DFT results

formula  space group  case  functional  remark  highest optical phonon frequency at Γ [cm-1]
ordered In0.8Al0.2N  R3m  uniaxial strain ε = -4.5% along [1-100]  GFN1-xTB (tight binding)  without LO-TO splitting  512